Calculated properties

Calculations on Rb3NaNi2Cl9 (P-3m1) with HSE06 yield a computed bandgap Eg for a single spin orientation of 3.29 eV.
Calculations on Ac3Ni2MnO9 (P-3m1) with HSE06 yield a computed bandgap Eg for a single spin orientation of 4.35 eV.
With HSE06, we obtain for Co3Te8 (R-3) a computed bandgap Eg for a single spin orientation of 0.47 eV.
Calculations on CuMn5S8 (F-43m) with HSE06 yield a computed bandgap Eg for a single spin orientation of 1.90 eV.
Calculations on quadruple perovskite YCu3Mn4O12 with HSE06 yield a computed bandgap Eg for a single spin orientation of 3.34 eV.
Calculations on Ag5F8 (C2/m) with HSE06 yield a computed bandgap Eg for a single spin orientation of 2.70 eV.
Calculations on AgCdMnCl6 (P-31c) with HSE06 yield a computed bandgap Eg for a single spin orientation of 4.56 eV.
Calculations on Na3YF7 (Cm) with HSE06 yield a computed bandgap Eg for a single spin orientation of 9.27 eV.